Calculated properties

tetragonal ordered Mg<sub>0.2</sub>Zn<sub>0.8</sub>Se (space group I-4), temperature: 900, bands: hse06, carriers: electrons, doping: 19 by AMSET without the carriers' screening of phonons (r2SCAN's bands fitted to HSE06's, with spin-orbit coupling) => AMSET-predicted Seebeck coefficient α at 900 K for 10¹⁹ cm⁻³ electron doping -212 μV/K, peak n-type thermoelectric power factor S²σ at 900 K from AMSET 4.8 μW/(cm K²), maximum n-type power factor along the best axis at 900 K (AMSET) 4.8 μW/(cm K²), AMSET n-type PF_best/PF_worst at 900 K and the optimal doping for the best axis 1.0, peak dimensionless figure of merit for electron carriers at 900 K with an assumed phonon thermal conductivity κ<sub>ph</sub> 0.34
rhombohedral Ba<sub>5</sub>OS<sub>4</sub> (space group R-3m), temperature: 900, bands: hse06, carriers: electrons, doping: 19 by AMSET without the carriers' screening of phonons (r2SCAN's bands fitted to HSE06's, with spin-orbit coupling) => AMSET-predicted Seebeck coefficient α at 900 K for 10¹⁹ cm⁻³ electron doping -446 μV/K, peak n-type thermoelectric power factor S²σ at 900 K from AMSET 6.5 μW/(cm K²), maximum n-type power factor along the best axis at 900 K (AMSET) 7.1 μW/(cm K²), AMSET n-type PF_best/PF_worst at 900 K and the optimal doping for the best axis 1.5, peak dimensionless figure of merit for electron carriers at 900 K with an assumed phonon thermal conductivity κ<sub>ph</sub> 0.37